AgCoF3 (R-3c, No. 167) was studied in GW (G0W0@r2SCAN), where its calculated VBM–CBM gap equals 3.27 eV.
The 237Np Mössbauer parameters of BiCdNpO6 (P-31c, No. 163) was studied in r2SCAN meta-GGA, where its chemical isomer shift of neptunium with respect to NpAl2 equals -80 mm/s.
Within r2SCAN meta-GGA, Hf2Se3 (C2/m, No. 12) is found to have a real part of the dielectric constant at a wavelength of 633 nm of -0.61 and an ε2 at 633 nm of 4.9.
Within r2SCAN meta-GGA, AgIn12Sn6 (R-3, No. 148) is found to have a bare plasma frequency ωpl of 6.10 eV, a √⟨v_F²⟩ of 9.31 ×10⁵ m/s, an electrical resistivity times electron MFP of 13.1 ×10⁻¹⁶ Ω m², a minimum plasma frequency of 5.54 eV, a maximum plasma frequency of 6.37 eV and a ρλ along the most favorable axis of 12.1 ×10⁻¹⁶ Ω m².
Within r2SCAN meta-GGA, NbPt4Zn3 (P4/mmm, No. 123) is found to have a niobium 4d density of states at the Fermi energy per eV per niobium atom of 0.82, a platinum 5d density of states at the Fermi energy per eV per platinum atom of 0.19 and a zinc 3d density of states at the Fermi energy per eV per zinc atom of 0.008.
Ba5La3Te8 (R-3m, No. 166) was studied in r2SCAN+rVV10, where its real part of the dielectric constant at a wavelength of 633 nm equals 3.5 and its ε2 at 633 nm equals 0.83.
Within r2SCAN meta-GGA, Mg6AuZn (I4/mmm, No. 139) is found to have a bare plasma frequency ωpl of 7.29 eV, a √⟨v_F²⟩ of 11.1 ×10⁵ m/s, an electrical resistivity times electron MFP of 10.8 ×10⁻¹⁶ Ω m², a minimum plasma frequency of 7.07 eV, a maximum plasma frequency of 7.40 eV and a ρλ along the most favorable axis of 10.6 ×10⁻¹⁶ Ω m².
Within r2SCAN+U+rVV10, MnP5O15 (P21/m) is found to have a conduction-band density-of-states effective mass of 22 m0, a 300 K effective density of conduction-band states NC of 2.6e+21 per cm³, an E(next same-spin CB) − E(lowest CB) of 0.00 eV, an energy separation to the opposite-spin conduction band minimum of 0.41 eV, an effective mass of holes of 27 m0 and an in-plane effective mass of holes of 25 m0.